First-principles data

With ωB97X-D3(BJ), we obtain for the vapor-phase silylation Ir(acac)(1,5-cod) + SiHCl3 → Ir(SiCl3)(1,5-cod) + Hacac (Hacac: acetylacetone (enol), acac: acetylacetonate, cod: 1,5-cyclooctadiene) (remark: an atom bridges the metal and another atom in the product) a length of the newly formed Ir–Si bond in the first product of 2.28 Å, a Mayer bond order of the new Ir-Si bond in the first product of 0.94 and a partial atomic charge (Hirshfeld) on Ir in product 1 of 0.01 e.